amorphous TiO2 with 4.1 OH/nm², H2O adsorbed on a full inhibitor layer of 3-hexyne (bound by hexyne + H* → C6H11*; 2.7 per nm²), 10 Pa gas pressure, 1.46 nm² cell
functional: transition-state theory on rev-vdW-DF2//r2SCAN+rVV10
remark: r2SCAN+rVV10 missed its lab check on layers' densities and losses; one patch of a glass that a learned potential made
common logarithm of the fraction of sites occupied by the intact molecule at equilibrium at 250 °C, disregarding reactions: -5.5

amorphous HfO2 with 6.7 OH per nm², HfCl4 adsorbed on a full inhibitor layer of trimethoxy(phenyl)silane (bound by SiPh(OMe)3 + H* → SiC8H11O2* + CH4O; 2.5 per nm²), 1.19 nm² cell, gas at 10 Pa
functional: transition-state theory on ωB97M-V//r2SCAN+rVV10
remark: not checked against measurements; one patch of a glass that a learned potential made; with estimated vibrations
common logarithm of the fraction of sites occupied by the intact molecule at equilibrium at 250 °C, disregarding reactions: -3.7

bare (110) face of tungsten, H2 adsorbed on a full inhibitor layer of hexafluoroacetylacetone (enol) (bound by Hhfac → C5HO2F6* + ½ H2; 2.0 per nm²), 10 Pa gas pressure, 1.48 nm² cell
functional: transition-state theory on optB88-vdW//r2SCAN+rVV10
remark: r2SCAN+rVV10 missed its lab check on layers' densities and losses; the adsorbed molecule has a nearly broken bond
common logarithm of the fraction of sites occupied by the intact molecule at equilibrium at 250 °C, disregarding reactions: -6.3

SiO2(101) (α-cristobalite, 4.9 Si-H/nm²), (dimethylamino)trimethylsilane adsorbed, 10 Pa gas pressure, 1.63 nm² cell
functional: transition-state theory on optB88-vdW//r2SCAN+rVV10
remark: not checked against measurements
common logarithm of the fraction of sites occupied by the intact molecule at equilibrium at 250 °C, disregarding reactions: -8.1

bare Ru(0001), (ethylcyclopentadienyl)(pyrrolyl)ruthenium adsorbed on a full inhibitor layer of (dimethylamino)trimethylsilane (bound by SiMe3(NMe2) → SiC5H14N* + ½ H2; 1.9 per nm²), less one molecule per cell,, 1.57 nm² cell, gas at 10 Pa
functional: transition-state theory on r2SCAN+rVV10
remark: not checked against measurements; with estimated vibrations
common logarithm of the fraction of sites occupied by the intact molecule at equilibrium at 250 °C, disregarding reactions: 0.0

amorphous Si3N4 with 4.3 NH2 and 4.3 NH per nm², bis(ethylcyclopentadienyl)ruthenium adsorbed on a full inhibitor layer of CF3COOH (bound by CF3COOH + NH2* → C2O2F3* + NH3; 3.4 per nm²), less one molecule per cell,, 1.16 nm² cell, gas at 10 Pa
functional: transition-state theory on r2SCAN+rVV10
remark: not checked against measurements; one patch of a glass that a learned potential made; the slab has a lower form; with estimated vibrations
common logarithm of the fraction of sites occupied by the intact molecule at equilibrium at 250 °C, disregarding reactions: -6.4

bare (111) face of copper, tetrakis(ethylmethylamido)hafnium adsorbed on a full inhibitor layer of acetic acid (bound by AcOH → C2H3O2* + ½ H2; 6.7 per nm²), less one molecule per cell,, 10 Pa gas pressure, 1.48 nm² cell
functional: transition-state theory on rev-vdW-DF2//r2SCAN+rVV10
remark: not checked against measurements; with estimated vibrations
common logarithm of the fraction of sites occupied by the intact molecule at equilibrium at 250 °C, disregarding reactions: -11.5

TiN(111) + 1 ML O (next-layer N sites) + 1/3 ML H (on O), RuO4 adsorbed, 10 Pa gas pressure, 0.93 nm² cell
functional: transition-state theory on optB88-vdW//r2SCAN+rVV10
remark: not checked against measurements; includes a rearrangement of the surface
common logarithm of the fraction of sites occupied by the intact molecule at equilibrium at 250 °C, disregarding reactions: 0.0

amorphous Al2O3 with 7.2 OH/nm², phenylphosphonic acid adsorbed, 10 Pa gas pressure, 1.11 nm² cell
functional: transition-state theory on HSE06-D3(BJ)//r2SCAN+rVV10
remark: not checked against measurements; includes a surface proton's move; one patch of a glass that a learned potential made; the slab has a lower form
common logarithm of the fraction of sites occupied by the intact molecule at equilibrium at 250 °C, disregarding reactions: 0.0

bare (110) face of molybdenum, MoOF4 adsorbed on a full inhibitor layer of aniline (bound by aniline → C6H6N* + ½ H2; 2.6 per nm²), 10 Pa gas pressure, 1.54 nm² cell
functional: transition-state theory on optB88-vdW//r2SCAN+rVV10
remark: not checked against measurements; each molecule is taken to wait as the bound ion; its electronic state is in doubt; the adsorbed precursor is ionized, so this holds only at about one per cell; with estimated vibrations
common logarithm of the fraction of sites occupied by the intact molecule at equilibrium at 400 °C, disregarding reactions: -0.4